Computed values

DFT-PBEsol gives rhombohedral YNa$_2$KCl$_6$ (#146) ((0001)-plane biaxial strain: +1.5%) a calculated band gap of 5.34 eV.